{"compound": "arsenic vacancy with F added, close to the interface between Al₂O₃ and Ga-terminated GaAs(001)", "system": "1.7 Å into the GaAs from interface 1, its upper cation-terminated (001) face against Al₂O₃", "method": "r²SCAN", "remark": "one site in one model; the defect moves or rebonds away from this site; includes a wider rearrangement of the stack; a lower state of another sort isn't counted; its depth differs with its charge; not checked against measurements", "E_pass (vs. F₂ molecules, E_F at GaAs midgap, exothermic if negative) [eV]": -4.39, "passivation energy using HF, liberating 1/2 H₂, negative when exothermic, with E_F at gap centre of GaAs [eV]": -1.57}